Crystal; Space group; System; Functional; Remark; Result
orthorhombic HgBeS2; Pna21; La incorporated on the Hg sublattice (LaHg); DFT-HSE06; -; "E(1+/1-) - E_VBM 2.42 eV; E_CBM - E(1+/1-) 0.16 eV"
indium gallium zinc oxide; R3m; K dopant on a Zn site; r2SCAN with HSE06 band edges; further charges may be stable; "acceptor ionization energy (0/1-) 1.02 eV; E_CBM - E(0/1-) 1.99 eV"
monoclinic HfO2; P21/c; vacancy–Al complex (VO–AlHf); DFT-HSE06; -; "E(2+/1+) - E_VBM 0.53 eV; E_CBM - E(2+/1+) 5.16 eV; E(1+/0) - E_VBM 4.28 eV; donor ionization energy (1+/0) 1.41 eV; acceptor ionization energy (0/1-) 4.57 eV; E_CBM - E(0/1-) 1.11 eV"
Mg6Se5S; C2/m; Al on Mg's site, site 4i at 0.26 0 0.75; DFT-HSE06; further charges may be stable; "E(1+/1-) - E_VBM 2.53 eV; E_CBM - E(1+/1-) 0.25 eV"
orthorhombic ordered CdTe0.75S0.25; Pmm2; S on the Cd site (SCd), 1a (0, 0, 0); DFT-HSE06; -; "E(1+/0) - E_VBM 0.20 eV; donor ionization energy (1+/0) 1.15 eV; E(0/2-) - E_VBM 1.14 eV; E_CBM - E(0/2-) 0.21 eV"
MgCN2; P63/mmc; O on N's site; r2SCAN with HSE06 band edges; -; "E(1+/0) - E_VBM 3.03 eV; donor ionization energy (1+/0) 1.94 eV; acceptor ionization energy (0/1-) 3.36 eV; E_CBM - E(0/1-) 1.61 eV"
triclinic Sc2S3; P-1; P incorporated on the S sublattice (PS), Wyck. 2i, x/a = 0.01, y/b = 0.71, z/c = 0.88; r2SCAN with HSE06 band edges; -; "E(1+/0) - E_VBM 0.47 eV; donor ionization energy (1+/0) 1.76 eV; acceptor ionization energy (0/1-) 0.66 eV; E_CBM - E(0/1-) 1.57 eV"
wurtzite AlN; -; As incorporated on the Al sublattice (AsAl); DFT-HSE06; further charges may be stable; "E(2+/0) - E_VBM 3.26 eV; E_CBM - E(2+/0) 2.34 eV; E(0/2-) - E_VBM 4.57 eV; E_CBM - E(0/2-) 1.03 eV; E(2-/4-) - E_VBM 5.56 eV; E_CBM - E(2-/4-) 0.04 eV"
monoclinic CuBeGaSe3; Cm; Ga on the Cu site (GaCu); r2SCAN with HSE06 band edges; further charges may be stable; "E(2+/1+) - E_VBM 0.98 eV; E_CBM - E(2+/1+) 0.81 eV; E(1+/0) - E_VBM 1.02 eV; donor ionization energy (1+/0) 0.78 eV"
orthorhombic AgAlP2S6; Fdd2; F incorporated on the S sublattice (FS), Wyckoff position 16b at (0.03, 0.27, 0.66); r2SCAN with HSE06 band edges; -; "E(1+/1-) - E_VBM 1.36 eV; E_CBM - E(1+/1-) 1.80 eV"
orthorhombic BaHgSe2; Pmc21; Se vacancy (VSe), 2a (0, 0.23, 0.62); DFT-HSE06; further charges may be stable; "E(2+/0) - E_VBM 1.18 eV; E_CBM - E(2+/0) 0.39 eV; E(0/2-) - E_VBM 1.19 eV; E_CBM - E(0/2-) 0.37 eV"
orthorhombic BaCuScTe2Se; Cmcm; Mg incorporated on the Cu sublattice (MgCu); DFT-HSE06; further charges may be stable; "E(1+/0) - E_VBM 1.00 eV; donor ionization energy (1+/0) 0.02 eV"
CdI2-type NiO2; -; Gd incorporated on the Ni sublattice (GdNi); DFT-HSE06; 4f levels left out; "E(2+/1+) - E_VBM 1.37 eV; E_CBM - E(2+/1+) 1.11 eV; E(1+/0) - E_VBM 1.49 eV; donor ionization energy (1+/0) 0.99 eV; acceptor ionization energy (0/1-) 1.50 eV; E_CBM - E(0/1-) 0.98 eV"
monoclinic AcBi3S6; P21/m; Ac on the Bi site (AcBi), crystallographic site 2e, x/a = 0.81, y/b = 0.25, z/c = 0.52; DD-RSH-CAM; further charges may be stable; "E(2+/0) - E_VBM 0.23 eV; E_CBM - E(2+/0) 1.86 eV"
orthorhombic CuGaSeS; I212121; Si incorporated on the Ga sublattice (SiGa); r2SCAN with HSE06 band edges; -; "E(1+/0) - E_VBM 1.72 eV; donor ionization energy (1+/0) 0.02 eV"
hexagonal La2O3; -; C incorporated on the O sublattice (CO), 1a (0, 0, 0); DD-RSH-CAM; further charges may be stable; "E(1-/2-) - E_VBM 4.46 eV; E_CBM - E(1-/2-) 1.86 eV"
orthorhombic Rb2Pd3Se4; Fddd; Ba incorporated on the Rb sublattice (BaRb); DFT-HSE06; further charges may be stable; "E(1+/0) - E_VBM 1.52 eV; donor ionization energy (1+/0) 0.11 eV"
triclinic SrZnSn(PO4)2; P-1; F incorporated on the O sublattice (FO), Wyck. 2i, x/a = 0.17, y/b = 0.49, z/c = 0.39; DFT-HSE06; -; "E(1+/1-) - E_VBM 3.10 eV; E_CBM - E(1+/1-) 1.43 eV"
cubic ordered In0.25Al0.75As; P-43m; As on the Al site (AsAl); r2SCAN with HSE06 band edges; -; "E(2+/1+) - E_VBM 0.49 eV; E_CBM - E(2+/1+) 1.69 eV; E(1+/0) - E_VBM 0.95 eV; donor ionization energy (1+/0) 1.22 eV; acceptor ionization energy (0/1-) 2.04 eV; E_CBM - E(0/1-) 0.14 eV"
monoclinic SiSe2; P21/c; Mn incorporated on the Si sublattice (MnSi), crystallographic site 4e, x/a = 0.12, y/b = 0.06, z/c = 0.12; r2SCAN+rVV10 with HSE06 band edges; -; "E(1+/0) - E_VBM 0.15 eV; donor ionization energy (1+/0) 3.09 eV; acceptor ionization energy (0/1-) 1.32 eV; E_CBM - E(0/1-) 1.92 eV; E(1-/2-) - E_VBM 2.44 eV; E_CBM - E(1-/2-) 0.80 eV"
monoclinic Bi3In5S12; C2/m; Sn incorporated on the In sublattice (SnIn), Wyck. 4i, x/a = 0.4, y/b = 0, z/c = 0.01; DD-RSH-CAM; -; "E(1+/1-) - E_VBM 1.71 eV; E_CBM - E(1+/1-) 0.53 eV"
tetragonal AgMg2GaTe4; I-42m; Mg vacancy (VMg); r2SCAN+rVV10 with HSE06 band edges; further charges may be stable; "E(1-/2-) - E_VBM 0.94 eV; E_CBM - E(1-/2-) 1.23 eV"
Ag2ZnSiSe4; I-4; N on Se's site; r2SCAN with HSE06 band edges; -; "acceptor ionization energy (0/1-) 0.09 eV; E_CBM - E(0/1-) 1.88 eV"
diamond-cubic Ge; Fd-3m; interstitial H; DFT-HSE06; -; "E(1+/1-) - E_VBM 0.45 eV; E_CBM - E(1+/1-) 0.30 eV"